Calculated properties

magnesium zirconium fluoride (MgZrF$_{6}$) (R-3) was studied in HSE06, where its calculated direct gap E$_{g}$^dir equals 9.25 eV.
Within r²SCAN+rVV10, CsHf2As3 (P-3m1) is found to have a mass per unit volume of 7.85 g cm⁻³, an E$_{hull}$ (compound itself excluded from the hull) of -12 meV per atom, an energy of cohesion of 4.89 eV atom⁻¹ and a density of states at the Fermi energy of 0.20 per eV per atom.
sodium lanthanum titanium oxide (NaLaTi$_{2}$O$_{6}$) (Cmcm) was studied in DD-RSH-CAM with spin-orbit coupling, where its calculated excess of the smallest direct bandgap over the fundamental bandgap at the DD-RSH-CAM level equals 0.03 eV.
Within PBEsol, the (001) surface of Ti-Bi compound Ti$_{3}$Bi (I4/mmm) is found to have a γ$_{surf}$ of 1.42 J m-2.
Within r2SCAN, OsTeS (P2$_{1}$3) is found to have an electronic part of the relative permittivity at the r²SCAN level of 15.26.
LaTi3NbN5 (Pmmn) was studied in r2SCAN, where its compression modulus equals 239 GPa.
Ca$_{3}$C$_{16}$I$_{2}$ (R-3m) was studied in r²SCAN+rVV10, where its mass per unit volume equals 3.02 g cm⁻³, its E$_{hull}$ (compound itself excluded from the hull) equals 27 meV per atom, its energy of cohesion equals 6.64 eV atom⁻¹ and its density of states at the Fermi energy equals 0.14 per eV per atom.
The (110) surface of InGaTe3 (Cc) was studied in r²SCAN+rVV10 (remark: perhaps lowered by a distortion), where its γ$_{surf}$ equals 0.48 J m-2.
potassium bismuth vanadium oxide (K$_{3}$Bi$_{2}$V$_{3}$O$_{12}$) (C2/c) was studied in r2SCAN, where its mass per unit volume equals 4.62 g cm⁻³, its E$_{hull}$ (compound itself excluded from the hull) equals -22 meV per atom and its energy of cohesion equals 5.05 eV atom⁻¹.
NiSiO$_{3}$ (R-3) was studied in r2SCAN, where its V/N equals 8.7 A^3/atom.
MgAu2TiO4 (C2/m) was studied in HSE06, where its magnetic moment per atom equals 0.00 Bohr magnetons per atom.
C$_{2}$F$_{4}$ (P2$_{1}$/c) was studied in rev-vdW-DF2, where its mass per unit volume equals 2.14 g cm⁻³ and its E$_{hull}$ (compound itself excluded from the hull) equals 391 meV per atom.
TiSeS (P2$_{1}$/m) was studied in r²SCAN+rVV10, where its ΔE$_{f}$ equals -1.41 eV atom⁻¹.
Within r2SCAN, TaBe (Fd-3m) is found to have a ΔE$_{f}$ of -0.12 eV atom⁻¹.
Within r²SCAN+rVV10, lithium cadmium aluminum telluride (LiCdAlTe$_{3}$) (C222$_{1}$) is found to have a magnetic moment per atom of 0.00 Bohr magnetons per atom.
copper zirconium selenide (Cu$_{2}$ZrSe$_{3}$) (C2/m) was studied in r2SCAN, where its magnetic moment per atom equals 0.00 Bohr magnetons per atom.
GeSb4Se7 (P-3m1) was studied in vdW-DF-cx, where its ΔE$_{f}$ equals -0.26 eV atom⁻¹.
Ni4GaGeSi2 (Pm) was studied in r²SCAN+rVV10, where its compression modulus equals 169 GPa.
Within r²SCANh, Ba23AgW7TcO48 (I4mm) is found to have a calculated band gap of 1.41 eV.
Within r²SCAN+rVV10, rock-salt SnAs (Fm-3m) (remark: with most of the surface rearranged) is found to have a weighted surface energy of the Wulff shape of 0.54 J m-2, a fraction of the Wulff shape covered by the predominant {hkl} family of 68 %, a Wulff shape flatness of 1, an elongation of the equilibrium crystal shape of 1, a sphericity (Wulff construction) of 0.92 and an energy of formation of a 5 nm nanocrystal of 0.013 eV atom⁻¹.
PbVO3(OH) (Pc) was studied in r²SCAN+rVV10, where its magnetic moment per atom equals 0.00 Bohr magnetons per atom.
lutetium aluminum oxide (Lu$_{4}$Al$_{2}$O$_{9}$) (P2$_{1}$/c) was studied in r2SCAN, where its compression modulus equals 151 GPa.
a (102)-oriented La1 Mg1 O6 Ta1 Zn1 surface (P4$_2$/n, No. 86) was studied in r2SCAN, where its γ$_{surf}$ equals 1.42 J m-2.
Within r²SCAN+rVV10, cesium cadmium sulfide (Cs$_{2}$Cd$_{6}$S$_{7}$) (P-42$_{1}$m) is found to have a G-modulus of 14 GPa and an E-modulus of 37 GPa.
Within r²SCAN+rVV10, TaHO2 (R3m) is found to have a calculated direct gap E$_{g}$^dir of 4.01 eV.
Within HSEsol, BaH2 (Fm-3m) is found to have a ΔE$_{f}$ of -0.58 eV atom⁻¹. Experimentally, BaH2 (Pnma) has a formation enthalpy of -179 kJ/mol (298 K).
strontium cobalt ruthenium oxide (Sr$_{2}$CoRuO$_{6}$) (C2/m) was studied in r2SCAN, where its mass per unit volume equals 6.00 g cm⁻³, its E$_{hull}$ (compound itself excluded from the hull) equals 12 meV per atom and its energy of cohesion equals 5.24 eV atom⁻¹.
Within r²SCAN+rVV10, Li2Cr2O7 (C2/c) is found to have a mass per unit volume of 2.76 g cm⁻³, an E$_{hull}$ (compound itself excluded from the hull) of -1 meV per atom and an energy of cohesion of 4.79 eV atom⁻¹.
Within the study of a defect (r²SCAN, against HSE06's band edges), a P$_\text{S}$ center in Nd$_{3}$LiSiS$_{7}$ (P6$_{3}$) is found to have an E$_{f}$(defect) at E$_{F}$ = (E$_{V}$ + E$_{C}$)/2 for the most favorable chemical potentials of 1.17 eV.
cerium thorium oxide (CeThO$_{4}$) (P6$_{3}$mc) was studied in r²SCAN+rVV10, where its calculated direct gap E$_{g}$^dir equals 2.11 eV.
Within r²SCAN+U, Hf$_{2}$Cu$_{7}$Ba$_{16}$Te$_{7}$O$_{48}$ (P4/mmm) is found to have a ΔE$_{f}$ of -2.29 eV atom⁻¹.
Hf6Ga3Ge6SiTe2 (Imm2) was studied in r²SCAN+rVV10, where its mass per unit volume equals 9.73 g cm⁻³, its E$_{hull}$ (compound itself excluded from the hull) equals 26 meV per atom, its energy of cohesion equals 5.24 eV atom⁻¹ and its density of states at the Fermi energy equals 0.29 per eV per atom.